DFT results

According to PET-OMat-S (machine-learned potential), TiCo₃Ni₂ [Amm2] has a bulk modulus B of 176 GPa.
At the SevenNet-l3i5 (machine-learned potential) level, La₃SeO₃ [R3̄] shows a bulk modulus B of 77 GPa.